Formula & Case & Method & Remark & Most stable defect charge state with the Fermi energy at the valence-band maximum of Si$_{0.75}$Ge$_{0.25}$ [e] & Stable charge state for the Fermi level at the Si$_{0.75}$Ge$_{0.25}$ conduction band minimum [e] \\
\hline
N on Si's site near the interface of pseudomorphic Si0.75Ge0.25 on Si(001) & 2.4 Å into the Si0.75Ge0.25 from interface 1, at a site bonded to 4 Si & r²SCAN & one site in one model; shallow levels aren't counted & 0.00 & -1 \\